First-principles data

VMo in #59, (100) slab, 9.2 Å thick / r2SCAN / specific surface energy: 3.25 J/m^2
FePtNi in #5, (001) slab, 10.6 Å thick / SevenNet-0 (machine-learned potential) / specific surface energy: 1.26 J/m^2
CuBi₃O₆ in #10, (110) slab, 12.6 Å thick / HSE06 / specific surface energy: 0.32 J/m^2
Ta₂NbWRu₂ in #65, (100) slab, 4.4 Å thick / r2SCAN / specific surface energy: 2.57 J/m^2
MgSn₅ in #189, (101̄0) slab, 9.8 Å thick / PBEsol / specific surface energy: 0.43 J/m^2
ordered Ta₀.₅Nb₀.₅W₀.₅Mo₀.₅ in #99, (110) slab, 9.0 Å thick / MACE-MPA-0 (machine-learned potential) / specific surface energy: 2.74 J/m^2
Mg3Y2Au4 in P-3m1, (10-10) surface, 4.1 Å film / r2SCAN / specific surface energy: 1.13 J/m^2
Nb₄SiBi₂ in #140, (100) slab, 10.5 Å thick / rev-vdW-DF2 (remark: doubtful: it includes the strain energy of another functional's geometry) / specific surface energy: 1.44 J/m^2
TaCo₂In in #225, (110) slab, 4.3 Å thick / PBEsol+SOC (remark: doubtful: it includes the strain energy of another functional's geometry) / specific surface energy: 1.88 J/m^2
Cr2Pt6B in Fm-3m, (111) surface, 4.6 Å film / PBEsol / specific surface energy: 1.80 J/m^2
NiAl₅ in #164, (101̄0) slab, 4.9 Å thick / r2SCAN / specific surface energy: 1.10 J/m^2
AlAsO4 in P21, (100) surface, 8.9 Å film / r2SCAN (remark: doubtful: a missing or small moment may come from starting with too little spin, or none) / specific surface energy: 2.11 J/m^2
Co₃NiCu₂ in #187, (112̄0) slab, 4.9 Å thick / PBEsol / specific surface energy: 2.57 J/m^2
BaAuGa2 in Cmcm, (001) surface, 10.8 Å film / WC (remark: doubtful: it includes the strain energy of another functional's geometry) / specific surface energy: 0.90 J/m^2
ordered Mg₀.₅Cd₀.₅S in #160, (112̄0) slab, 6.1 Å thick / r2SCAN / specific surface energy: 0.59 J/m^2
La₂CuZnSi₂ in #187, (112̄0) slab, 8.3 Å thick / optPBE-vdW (remark: doubtful: it includes the strain energy of another functional's geometry) / specific surface energy: 1.31 J/m^2